When a surface Ga atom (bonded to 3 N, and to Cl of the adsorbate; level with the adsorbate-free surface's top heavy atom) beside reacted MoO2Cl2 (split into ClMoO2 (on Ga and N) and Cl (on Ga)) on pristine GaN(101̄0) (coverage 1.01 per nm²) is calculated with r²SCAN+rVV10 (remark: other products may be lower), the minimum Ga–N bond length is 1.90 angstrom, the distance from Ga to its farthest bonded N neighbor is 1.99 angstrom and the surface–adsorbate Ga–Cl bond length is 2.21 angstrom.